Computed values

- a-InGaZnO4 model prepared by cooling at 270 K/ps, O atom (neighbours Ga at 1.82 Å (which has 4 O), Zn at 1.88 Å (4 O), Zn at 2.14 Å (4 O), In at 2.26 Å (5 O); 2.81 Å from the defect) at an O vacancy holding two H (charge 0; as two H on metals; the missing O was bonded to 2 In and 1 Ga; nearest metals Ga at 1.8 Å, In at 2.3 Å, Zn at 2.8 Å, In at 2.9 Å and Zn at 3.5 Å): LAK ΔSCF on r2SCAN geometries (remark: not checked against measurements; a learned potential made the glass; includes a lasting rearrangement of the glass) O 1s chemical shift in binding energy, referenced to the average of all O sites in the defect-free film 0.43 eV